Crystal & Case & Functional & Remark & log₁₀(k_−1/s⁻¹), reverse step, per site with θ = 1 for each reacting adsorbate, T = 300 °C \\
\hline
the reaction CH2CHCH2* → CH2CCH2* + H* on Ni-terminated δ-Ni2Si(100) (axes b < a < c) precovered with 1.9 Cl per nm² & 1.05 nm² cell & harmonic transition-state theory on RPBE//rev-vdW-DF2 & the layer rearranges into a higher form than its reference, and a lower one may exist & 11.0 \\
scission of surface-bound CH$_3$OH into surface-bound CH$_3$ and OH on Mo(110) predosed with Cl to 5.3 atoms/nm² & cell cross-section 1.12 nm^2 & harmonic transition-state theory on rev-vdW-DF2 & this method missed its lab check on clean surfaces' barriers; the layer rearranges into a higher form than its reference, and a lower one may exist; a structure isn't fully relaxed; a lower path, on which other bonds change too, may exist & -7.5 \\
decomposition of surface-bound CH$_3$CH$_2$OH to surface-bound CH$_2$CH$_2$OH and H on Ir(111) with 7.8 coadsorbed CO per nm² & cell cross-section 1.03 nm^2 & harmonic transition-state theory on RPBE//rev-vdW-DF2 & the layer rearranges into a higher form than its reference, and a lower one may exist; the barrier may be too high, as the path starts above the reactants' lowest state & 7.3 \\
the reaction Ru(C6H6)(chd)* + O* → Ru(cyclo[CH2CHCHCHCHCH])(C6H6)* + OH* on Ru(0001) & chd: 1,3-cyclohexadiene & harmonic transition-state theory on optB88-vdW//rev-vdW-DF2 & the same calculation in rev-vdW-DF2 missed its lab check on barriers; an adsorbate's ring lies on the surface, and has nearly left its metal & -17.4 \\
Si$_2$H$_6$* → SiH$_3$SiH$_2$* + H* on Rh(211) precovered with 5.6 Cl/nm² & cell cross-section 1.07 nm^2 & harmonic transition-state theory on rev-vdW-DF2 & this method missed its lab check on clean surfaces' barriers; a bond is so stretched that an adsorbate may be little more than its pieces; an adsorbed state may be short-lived; the saddle has no imaginary mode on a rigid slab; the saddle is mainly another motion than the bond's breaking & -6.1 \\
reaction Si$_3$H$_8$* + F* → SiH$_3$SiH$_2$SiH$_2$* + HF* on Mo/Si-terminated tetragonal MoSi$_2$(110) & - & harmonic transition-state theory on r2SCAN+rVV10//rev-vdW-DF2 & the same calculation in rev-vdW-DF2 missed its lab check on barriers; a bond is so stretched that an adsorbate may be little more than its pieces & 7.5 \\
the reaction MoCl* → Mo* + Cl* on Si-terminated Mo3Si(110) precovered with 5.9 O per nm² & 1.35 nm² cell & harmonic transition-state theory on rev-vdW-DF2 & this method missed its lab check on clean surfaces' barriers; the layer rearranges into a higher form than its reference, and a lower one may exist; the barrier may be too high, as the path starts above the reactants' lowest state & 8.9 \\
elementary step HI* → H* + I* over the silicon-terminated (112) facet of tetragonal WSi$_2$ with chlorine preadsorbed at 4.8 atoms nm⁻² & cell cross-section 1.24 nm^2 & harmonic transition-state theory on RPBE//rev-vdW-DF2 & the surface itself rearranges; the layer rearranges into a higher form than its reference, and a lower one may exist & 2.9 \\
reaction SiH3CH3* → CH3* + SiH3* on Ru/Si-terminated CsCl-type RuSi(110) precovered with 7.2 Cl per nm² & cell cross-section 0.97 nm^2 & harmonic transition-state theory on RPBE//rev-vdW-DF2 & the surface itself rearranges; the layer rearranges into a higher form than its reference, and a lower one may exist; the barrier may be too high, as the path starts above the reactants' lowest state & 2.7 \\